compound, space group, functional, remark, elastic constant C44 [GPa], Poisson's ratio (Hill average), longitudinal speed of sound in a polycrystal [km/s], transverse speed of sound in a polycrystal [km/s], elastic Debye temperature [K]
Mg4In3Cd, P4/mmm, PET-OMat-S (machine-learned potential), doubtful: it relaxed to a cell whose proportions differ from the given one's by over 8%, 11.11, 0.376, 3.323, 1.481, 174.6
calcium iridium gallium silicide (Ca₂Ir₄GaSi₃), "P4̄m2, tetragonal", SevenNet-l3i5 (machine-learned potential), -, 32.92, 0.393, 4.678, 1.965, 255.3